Compound	Space group	Case	Method	Result
hafnium pentatelluride	Cmcm	-3% [100] uniaxial strain	SCAN+rVV10	strain energy 6.400 meV per atom; axial stress under uniaxial loading (tensile positive) -2.338 GPa
Ir3Fe3Cu2	Cmmm	-1.2% biaxial strain in the (001) plane	DFT (PBEsol)	cell volume per atom 12.3 A^3/atom